Simulation summary

| formula | symmetry | case | theory | remark | result |
|---|---|---|---|---|---|
| ScCo2Sn | Fm-3m | - | r2SCAN, from the optical spectrum | - | Drude plasma frequency 3.77 eV |
| Ba2Bi2Te5 | P-3m1, trigonal | - | vdW-DF-cx | - | crystal density 6.57 g/cm^3; signed distance to the hull of all other phases (positive above) 59 meV/atom |
| Ti3SnN2 | P6_3/mmc, hexagonal | - | PBEsol | - | logarithmic average phonon frequency ω_log 33.1 meV; λL (clean limit) 68 nm; ξ0 (clean limit) 16 nm; spread of SC gap Δ(k) over the FS 35 %; product λ⟨ω²⟩ of EPC constant and mean square phonon frequency 1478 meV² |
| Sb3Te2 | R-3m | (01-12) surface | r2SCAN | - | work function 4.27 eV |
| HgPb4 | R-3m | - | PBEsol | - | electron-phonon resistivity at 300 K along the direction of highest conductivity 20.99 micro-ohm cm; ratio of the largest to the smallest principal resistivity 1.07; phonon-limited electrical resistivity at 77 K from the Ziman formula 5.24 micro-ohm cm; phonon-limited TCR at 300 K 0.336 % per K; Drude relaxation time at 300 K 3.4 fs; DFT-PBEsol intraband plasma frequency 8.14 eV |
| Sr3Nb4O12 | Im-3 | - | linear response in r2SCAN | - | dimensionless e-ph coupling constant 0.21 |
| NaCa3MgFeSi4O14 | P1, triclinic | - | r2SCAN | - | formation energy -2.97 eV atom⁻¹ |
| Bi2Fe4O9 | Pbam, orthorhombic | - | r2SCAN+U with the gap of HSE06, with independent particles | - | extinction coefficient k of the film at 248 nm 0.85; n (film, λ = 248 nm) 2.77 |
| defect chalcopyrite CdIn2Te4 | I-4, tetragonal | - | PBEsol, with HSE06's band energies | not converged | hole mobility μh along the tetragonal, trigonal or hexagonal c axis 91 cm²/(V s) |
| NaSbP2S6 | P2_1, monoclinic | - | AMSET (on r2SCAN's bands) | - | μe in the photodiode 1.7 cm²/(V s); μh (photodiode) 3.0 cm²/(V s) |
| Sr3In11 | Immm, orthorhombic | - | r2SCAN | - | net spin moment 0.00 μ_B/atom |
| Na4WO5 | P-1 | (001) surface | r2SCAN | - | surface energy per unit area 0.66 J/m² |